DFT results

ordered HgTeSe$_{0.5}$S$_{1.5}$ in Cm by HSE06+D3 (remark: doubtful: the cell and its end members may not have kept one structure) => HgTeSe$_{2}$–HgTeS$_{2}$ mixing energy (C2/m endmembers as reference) 3.714 meV per atom